Calculated properties

monoclinic InGa₂Te₃ [C2/m, No. 12] by r2SCAN+rVV10 → formation energy -0.39 eV per atom
YHfRe3Os [P63mc], (0001) surface by DFT (r2SCAN) → surface energy σ 2.65 J m-2
Cs2Rb6K6Si4Te3F24 [R-3m], (0001) surface by DFT (r2SCAN) → ionization energy (IE) calculated with a semilocal XC functional 2.67 eV, E_vac − E_CBM (semilocal DFT) 0.07 eV
tetragonal W₅As₄ [I4/m, No. 87] by DFT (PBEsol) → formation energy -0.07 eV per atom